Simulation summary

formula	space group	case	theory	theoretical smallest direct gap [eV]	experiment
pyrochlore Y2Hf2O7	Fd-3m	at 8 GPa	HSE06@PBE	4.811	-
Ga2AlBP4	No. 156	-	HSE06@PBE	1.475	-
tetragonal PbTiO3	-	+0.8% biaxial strain in the (110) plane	GW (G0W0 from PBE)	4.002	-
PbCl2	-	freestanding sheet, +1.5% biaxial strain in its plane	WC	3.600	-
ordered Al0.5In0.5GaZnO4	No. 6	-1.5% uniaxial strain along [100]	HSE06@PBE	3.397	-
Na2PtH6	Fm-3m	+1% biaxial strain in the (001) plane	HSE06@PBE	5.275	-
LiBr	No. 225	on the lattice of LiCl	HSE06@PBE	7.287	unstrained LiBr (NaCl structure, Fm-3m): band gap 7.6 eV
Cs2AgYF6	No. 225	-	GGA-PBEsol	3.424	-